First-principles data

Task: estimate the RPA, on RPBE's structures result for a NaLaCu₂P₂(0001) slab in No. 164 (remark: relaxed again to a volume 9% larger than its try's).
Answer: adsorption energy of CO in the random phase approximation -0.50 eV

Q: What does RPA, on RPBE's structures give for a Ca₂Rh₄PtB₄(010) slab in No. 69?
A: The adsorption energy of CO in the random phase approximation is -1.94 eV.

Task: estimate the RPA, on RPBE's structures result for a zinc tin antimonide(110) slab in No. 122.
Answer: adsorption energy of CO in the random phase approximation -0.06 eV

Q: What does RPA, on RPBE's structures give for a hafnium tin carbide MAX phase(0001) slab?
A: The adsorption energy of CO in the random phase approximation is -2.34 eV.

Q: What does RPA, on RPBE's structures give for a CaNi₂Si₂(001) slab in No. 139?
A: The adsorption energy of CO in the random phase approximation is -1.07 eV.

Q: What does RPA, on RPBE's structures give for a CuZn₂InSe₄(001) slab in No. 121 (sites: 1)?
A: The adsorption energy of CO in the random phase approximation is -0.07 eV.

Task: estimate the RPA, on RPBE's structures result for the (201) surface of TiNb3C4 in Cmmm.
Answer: adsorption energy of CO in the random phase approximation -0.49 eV

Q: What does the study of adsorption in the RPA (on RPBE's orbitals and r²SCAN+rVV10's structures) give for a CaCdO₂(101̄4) slab in No. 166 (sites: 1)?
A: The adsorption energy of CO in the random phase approximation is 0.25 eV.

Q: What does RPA, on RPBE's structures give for a Ti₂NbZn(001) slab in No. 139?
A: The adsorption energy of CO in the random phase approximation is -3.30 eV.

Task: estimate the RPA, on RPBE's structures result for a Hf₂AlC MAX phase(0001) slab (sites: 2).
Answer: adsorption energy of CO in the random phase approximation -2.45 eV

Task: estimate the the study of adsorption in the RPA (on RPBE's orbitals and r²SCAN+U's structures) result for a zinc oxide(101̄0) slab (sites: 1).
Answer: adsorption energy of CO in the random phase approximation -0.31 eV

Task: estimate the the study of adsorption in the RPA (on RPBE's orbitals and r²SCAN's structures) result for a chalcopyrite MgSnP₂(110) slab (sites: 2).
Answer: adsorption energy of CO in the random phase approximation -0.14 eV

Task: estimate the RPA, on RPBE's structures result for a TaRu₃(111) slab in No. 221 (sites: 2).
Answer: adsorption energy of CO in the random phase approximation -1.60 eV

Q: What does RPA, on RPBE's structures give for a L12 AgAu₃(111) slab?
A: The adsorption energy of CO in the random phase approximation is -0.03 eV.

Task: estimate the RPA, on RPBE's structures result for a TiTaAl₆(112) slab in No. 123.
Answer: adsorption energy of CO in the random phase approximation -1.60 eV

Task: estimate the the study of adsorption in the RPA (on RPBE's orbitals and r²SCAN+rVV10's structures) result for a silver aluminum telluride(110) slab in No. 122 (sites: 1).
Answer: adsorption energy of CO in the random phase approximation -0.24 eV

Task: estimate the RPA, on RPBE's structures result for a VW(001) slab in No. 65 (sites: 2).
Answer: adsorption energy of CO in the random phase approximation -2.81 eV

Q: What does RPA, on RPBE's structures give for a W₂Mo(001) slab in No. 69?
A: The adsorption energy of CO in the random phase approximation is -1.52 eV.

Q: What does RPA, on RPBE's structures give for an Al₅Ti₃N₈(011̄2) slab in No. 166 (sites: 2)?
A: The adsorption energy of CO in the random phase approximation is -0.34 eV.

Q: What does RPA, on RPBE's structures give for a CaAg₆Si₂(001) slab in No. 123?
A: The adsorption energy of CO in the random phase approximation is -0.21 eV.

Task: estimate the RPA, on RPBE's structures result for a NbAlB₄(0001) slab in No. 191.
Answer: adsorption energy of CO in the random phase approximation -0.42 eV

Q: What does RPA, on RPBE's structures give for a Nb₂Ni₃Ga(0001) slab in No. 194?
A: The adsorption energy of CO in the random phase approximation is -1.47 eV.

Task: estimate the RPA, on RPBE's structures result for a (001) slab of polarite (Pd₂PbBi).
Answer: adsorption energy of CO in the random phase approximation -0.52 eV

Task: estimate the the study of adsorption in the RPA (on RPBE's orbitals and r²SCAN's structures) result for the (110) surface of BeGeP2 in I-42d (sites: 1).
Answer: adsorption energy of CO in the random phase approximation -0.46 eV

Task: estimate the RPA, on RPBE's structures result for a L12 TiIr₃(111) slab in No. 221.
Answer: adsorption energy of CO in the random phase approximation -1.79 eV

Q: What does RPA, on RPBE's structures give for a half-Heusler NiZnSb(111) slab?
A: The adsorption energy of CO in the random phase approximation is -1.26 eV.

Q: What does RPA, on RPBE's structures give for an AgAu₅Si(001) slab in No. 123?
A: The adsorption energy of CO in the random phase approximation is 0.21 eV.

Task: estimate the RPA, on RPBE's structures result for the (001) surface of Zr2TiRh3 in Immm.
Answer: adsorption energy of CO in the random phase approximation -0.93 eV

Q: What does RPA, on RPBE's structures give for a La₂Rh₆B(111) slab in No. 225?
A: The adsorption energy of CO in the random phase approximation is -1.89 eV.

Task: estimate the RPA, on RPBE's structures result for a HfTa₃Si₂(110) slab in No. 42.
Answer: adsorption energy of CO in the random phase approximation -1.90 eV

Q: What does RPA, on RPBE's structures give for a Zr₅CuSb₃(101̄0) slab in No. 193?
A: The adsorption energy of CO in the random phase approximation is -1.94 eV.

Task: estimate the RPA, on RPBE's structures result for a HfNb₂Mo(112) slab in No. 71.
Answer: adsorption energy of CO in the random phase approximation -2.21 eV